DFT results

PET-MAD-S 1.6 (machine-learned potential) run on AlInLi2S2SeTe (P1, no. 1) finished: average volume per atom = 24.5 Å3/atom
SOGGA run on SrZn5P4 (P-3m1) finished: average volume per atom = 17.8 Å3/atom
r2SCAN meta-GGA run on BaPb2Zn (I4/mmm, no. 139), +1% uniaxial strain along [110] finished: average volume per atom = 30.2 Å3/atom
PET-MAD-S 1.6 (machine-learned potential) run on ordered W0.75Mo0.25O3 (I4mm, no. 107) finished: average volume per atom = 14.0 Å3/atom